Simulation summary

According to HSE06 on r²SCAN geometries, an O atom (bonded to 3 Ga; to 1 In and 3 Ga without the defect; 2.79 Å from the defect) at an O vacancy (charge +2; the missing O was bonded to 1 In, 1 Ga and 1 Zn; nearest metals Ga at 2.3 Å, In at 2.5 Å, Zn at 2.7 Å, Ga at 2.7 Å and Ga at 3.2 Å) in amorphous InGaZnO4 (remark: such values missed their lab check; a learned potential made the glass) has an oxygen-17 quadrupolar coupling C_Q of 3.92 MHz.